Computed values

According to r2SCAN on r2SCAN+rVV10 geometries, a surface O atom (bonded to 2 Hf, and to C of the adsorbate; 0.2 Å above the adsorbate-free surface's top heavy atom) beside intact adsorbed CO on clean m-HfO2(001) (surface coverage 0.95 nm⁻²) (remark: the surface is metastable, as it has a lower form; a bond of the surface opens) has a Bader atomic charge q(O) in the electronic ground state of -1.25 e and a Q_Bader of O (final state, incl. core-hole charge) of -0.74 e. At the r2SCAN level, the Vac_O-Sr_Zr associate in monoclinic zirconium dioxide [P21/c] (q = -2, 3-fold coordinated O site, host O–Zr bond lengths 2.05–2.16 Å) (remark: the vacancy's electrons may be shared out unevenly) shows a Bader charge on a single O atom at 2.4 Å from the defect centre of -1.30 e, a Bader charge on a single O atom at 2.5 Å from the defect centre of -1.29 e, a Bader charge on a single Zr atom at 2.7 Å from the defect centre of 2.19 e, an average net Bader charge of 2 oxygen atoms at a distance of 2.7 Å from the defect centre of -1.35 e, a Bader charge on a single Zr atom at 2.8 Å from the defect centre of 2.02 e and a Bader charge on a single O atom at 2.8 Å from the defect centre of -1.33 e. At the r2SCAN on r2SCAN+rVV10 geometries level, a surface O atom (bonded to Si, and to Zn of the adsorbate; 0.4 Å below the adsorbate-free surface's top heavy atom) beside the adsorbed product of the step O-ZnCl* + Sb(SiMe3)3 → O-Zn(Sb(SiMe3)2)* + SiMe3Cl (earlier: ZnCl2 binds at O-H and loses Cl as HCl) on α-cristobalite SiO2(101) with 4.9 single silanols per nm² (coverage 0.61 per nm²) (remark: the product may have lower forms) shows a Bader atomic charge q(O) in the electronic ground state of -1.48 e.